HfPd2Al (I4/mmm, #139) / PBEsol / formation energy -0.84 eV/atom
BaGaAlSe4 (P4/nbm, #125) / r2SCAN / hole mass (harmonic mean over directions) 0.658 m_e / highest zone-centre vibration of the computed cell 396.9 cm⁻¹
Sr4PbTeSe4 (I4/m, #87) / PBEsol / highest zone-centre vibration of the computed cell 150.8 cm⁻¹ / energy of mixing from Sr4PbSe5 and Sr4PbTe5 in the I4/m structure 7.907 meV/atom
SnSiO4 (C2221, #20) / r2SCAN / lattice constant a 7.206 Å / lattice constant b 7.229 Å / lattice constant c 7.417 Å / density 3.624 g/cm³ / mean distance to the nearest neighbour 1.677 Å
LiBiH6 (P312) / HSE06 / lowest optical phonon at the zone centre (negative if imaginary) 212.0 cm⁻¹
TiZr2Si2 (P4/mbm, #127), in the unit cell of TiTa2Si2 / PBEsol / resistivity at 300 K 30.3 μΩ cm
HfTiInN (P-3m1, #164) / HSE06 / calculated band gap 0.00 eV
HfCu2 (P6/mmm, #191), +2.25% biaxial (0001) strain at constant perpendicular cell length / r2SCAN (remark: doubtful) / lowest optical phonon at the zone centre (negative if imaginary) 115.4 cm⁻¹